Calculated properties

According to rev-vdW-DF2 + harmonic transition-state theory, inward diffusion of H at the Al-terminated NiAl(100) surface (the most weakly bound atom of an adsorbed layer of 10.6 H atoms/nm² (7 per cell), with the others left on the surface, from its most stable site up to 2.15 Å deep to that 2.15 to 4.3 Å deep, no tunneling) (remark: not checked against measurements) has a common logarithm of the first-order rate constant (s⁻¹) at 200 °C of 4.7, a common logarithm of the first-order rate constant (s⁻¹) at 300 °C of 6.2 and a common logarithm of the first-order rate constant (s⁻¹) at 400 °C of 7.3.
At the CCSD(T)//ωB97X-D3(BJ) level, the gas-phase ligand exchange IrCl3 + SiH3N(CH3)2 → Ir(N(CH3)2)Cl2 + SiH3Cl (remark: not checked against measurements; strong spin-orbit coupling is left out; its basis overbinds saddles with such heavy atoms, so the barrier is probably too low) shows a singlet TS enthalpy relative to isolated reactants (T = 298 K) of -66.7 kJ mol⁻¹.
According to r2SCAN, an O atom (bonded to 2 Ga and 1 Zn; 2.87 Å from the defect) at an O vacancy with one H 3.9 Å away (charge -1; as H on metal; the missing O was bonded to 3 Ga; the metals nearest to the vacant site are Ga at 1.3 Å, Ga at 1.5 Å, Zn at 1.8 Å, Zn at 3.2 Å and Zn at 3.3 Å) in non-crystalline Ga-Zn oxide of metal composition Ga:Zn = 1:1 (remark: such values missed their lab check; a learned potential made the glass; metals trap two of the electrons) has a ¹⁷O quadrupole coupling C_Q (eQV_zz/h) of -5.15 MHz and an electric-field-gradient (EFG) asymmetry η of 0.83.
According to RPBE on r2SCAN geometries, a Re_Pd center in Pd₂Si [P6̄2m] (most stable of the symmetry-inequivalent sites, chemical-potential limits from the pure elements or the onset of spontaneous vacancies, other compounds neglected) (remark: not checked against measurements) has a dissolution energy of Re from bulk Re (Pd-rich) of 2.15 eV and a dissolution energy of Re from bulk Re (Si-rich) of 1.16 eV.
According to r2SCAN, a Ga atom (bonded to 4 O; 3.68 Å from the defect) at an O vacancy holding one H (charge -1; as H on metal; the missing O was bonded to 2 In, 1 Ga and 1 Zn; nearest metals In at 1.7 Å, Ga at 2.0 Å, In at 2.4 Å, Zn at 2.7 Å and Zn at 3.4 Å) in a-InGaZnO₄ at a low density of 4.75 g/cm³ (remark: not checked against measurements; a learned potential made the glass; it may ionize in a larger cell; metals trap two of the electrons, and in HSE06 such forms are almost never as stable as charge +1; without the cell's charged background, about 0.2 eV higher per unit of positive charge; with the core hole its sign may differ) has a Ga 1s binding energy shift in the initial-state approximation, relative to the Ga mean in the pristine film of 0.14 eV and a Ga 1s BE shift (initial state only, same atom, defective minus pristine) of 0.04 eV.
At the r2SCAN+rVV10//rev-vdW-DF2 level, CoH(PF₃)₄ on Co/Si-terminated CoSi(100) with 2.6 preadsorbed PF₃ per nm² (lateral cell area: 1.56 nm²) (remark: the same calculation in rev-vdW-DF2 missed its lab check on clean surfaces; the energy of spin polarization is rev-vdW-DF2's; the slab's lower magnetic state isn't used) shows an adsorption energy (negative values indicate binding) of -1.03 eV and a change in E_ads with respect to the pristine surface (positive = less strongly bound) of -0.19 eV.
At the ωB97M-V/C-PCM//B3LYP-D4 level, the Si–N bond-breaking reaction between H₂PO₄⁻ and a cluster mimicking silicon nitride (Si(NH₂)₂F-N(SiH₃)₂) under aqueous conditions (microsolvated by 3 extra waters, 1 mol/L etchant, associative route) (remark: this method missed its lab check) shows a Gibbs free energy of the reactant complex relative to the separated reactants at 25 °C of 24.3 kJ mol⁻¹, a Gibbs free energy of the first transition state (Si-O bond formation and H transfer) relative to the separated reactants at 25 °C of 33.9 kJ mol⁻¹, a ΔG of the first intermediate (adduct) vs. separated reactants at 25 °C of -8.9 kJ mol⁻¹, a Gibbs free energy of the second transition state (H transfer) relative to the separated reactants at 25 °C of 12.1 kJ mol⁻¹, a ΔG of the second intermediate vs. separated reactants (adduct, 25 °C) of -1.6 kJ mol⁻¹ and a G(TS3) − ΣG(isolated reactants) for Si–O bond making with H transfer at 25 °C of 22.8 kJ mol⁻¹.
At the PBEsol level, antimony atoms randomly occupying iridium lattice sites in Ir [Fm3̄m] (concentration of 2.9 per 100 host sites) shows a typical nearest-neighbour Sb–Sb separation of 4.54 angstrom, a typical nearest-neighbor distance from Sb to Ir of 2.72 angstrom and a typical nearest-neighbour Ir–Ir separation of 2.69 angstrom.
According to r2SCAN+rVV10, NF3 adsorbed on bare InP(110) (coverage 0.68 per nm², intact) (remark: at best metastable, as a reacted form is lower in r2SCAN+rVV10) has a net Bader charge of the adsorbate of -0.02 e and an adsorbate-induced shift of the vacuum level of -0.12 eV.
At the rev-vdW-DF2 level, an ordered monolayer of the thiol C6H5F9S (R-SH → RS* + ½ H2, R = 1H,1H,2H,2H-perfluorohexyl) on clean (110) facet of RuAl (2.28 molecules per square nanometre, with 2 in the computational cell) (remark: not checked against measurements; r2SCAN+rVV10's magnetism here may be an artefact) shows a reaction energy per molecule relative to the uncoated surface and gas-phase molecules (negative = favorable) of -2.52 eV, a grafting energy per unit area from the vapour onto the ungrafted surface (negative = favourable) of -5.8 eV/nm² and a substrate work function before coating of 4.95 eV.
At the r2SCAN+rVV10 level, the reaction O-InEt2* + H2O → O-InEt(OH)* + C2H6 (co-reactant's ligand exchange; following O-H* + InEt3 → O-InEt2* + C2H6; the grafted In is bonded to one O and two OH of the surface) on hydroxylated β-Ga2O3(010), with 5.8 terminal OH and 5.8 bridging OH per nm² (1.37 nm² cell) (remark: the saddle covers only a later part of the step) shows a d(In–O) at the TS (bond formed) of 2.37 angstrom, a d(H–O) at the TS (bond formed) of 0.97 angstrom, a d(H–C) at the TS (bond formed) of 1.37 angstrom, a transition-state interatomic distance of the O–H bond broken in the reaction, smaller of two values of 1.28 angstrom, a transition-state interatomic distance of the O–H bond broken in the reaction, larger of two values of 2.99 angstrom and a d(In–C) at the TS (bond cleaved) of 2.39 angstrom.
According to PBEsol on HSE06 geometries, Te on O's site in bixbyite In2O3 [Ia-3] (charge +1, spin 1/2, about C1 symmetry, nucleus: In with 5 O at 2.08 to 2.28 Å and 1 Te at 3.06 Å, 3.06 Å from the atom with the most spin) (remark: this charge is never the stable one) has a ¹¹⁵In nuclear quadrupole coupling constant of 167 MHz and a Voronoi spin population of the atom of 0.074 electrons.
At the r2SCAN level, a Ga atom (bonded to 4 O; 2.67 Å from the defect) at interstitial H (charge +1; as a hydroxyl; nearest metals Zn at 2.4 Å, Ga at 2.4 Å, Ga at 2.5 Å, Zn at 2.6 Å and Ga at 2.7 Å) in amorphous Ga-Zn oxide (Ga:Zn = 2:1) (remark: not checked against measurements; a learned potential made the glass; without the cell's charged background, about 0.2 eV higher per unit of positive charge; with the core hole its sign may differ) shows a Ga 1s binding energy shift in the initial-state approximation, relative to the Ga mean in the pristine film of -0.05 eV and a Ga 1s BE shift (initial state only, same atom, defective minus pristine) of 0.13 eV.
According to harmonic transition-state theory on optB88-vdW//rev-vdW-DF2, the dissociation step MoP(PF₃)(ad) → MoP(ad) + PF₃(ad) on β-Mo₂N(001) with mixed Mo/N termination (remark: the same calculation in rev-vdW-DF2 missed its lab check on barriers; an earlier saddle may be higher; further bonds break past the saddle) has a log10 k_fwd (s⁻¹) at 200 °C of 7.2, a log10 k_fwd (s⁻¹) at 300 °C of 8.2, a log10 k_fwd (s⁻¹) at 400 °C of 8.9 and a log10 of the reverse reaction rate per site in s⁻¹ at unit coverages and 300 °C of 11.0.
At the binary-encounter-Bethe (BEB) theory on G0W0 levels//ωB97X-D3(BJ) level, gaseous ZrFCl (name: chlorofluorozirconium) (remark: not checked against measurements) shows a total electron-impact ionization cross section at 50 eV of 9.54 Å², a total electron-impact ionization cross section at 70 eV of 9.93 Å², a total electron-impact ionization cross section at 100 eV of 9.60 Å², a total electron-impact ionization cross section at 200 eV of 7.64 Å², a total electron-impact ionization cross section at 500 eV of 4.53 Å² and a total electron-impact ionization cross section at 1000 eV of 2.76 Å².
According to HSE06, C on O's site next to interstitial K in alpha-quartz SiO2 [P3221] (charge 0, spin 1/2, about C1 symmetry, nucleus: C with 3 Si at 1.82 to 1.84 Å, part of the defect and with the most spin) has a principal ¹³C hyperfine coupling constant of smallest magnitude of -6.12 MHz, a middle principal component of the carbon-13 HFC tensor (ordered by magnitude) of -6.34 MHz, a ¹³C hyperfine tensor eigenvalue with the largest absolute value of 200 MHz and a core polarisation term of the ¹³C isotropic HFCC of -78.0 MHz.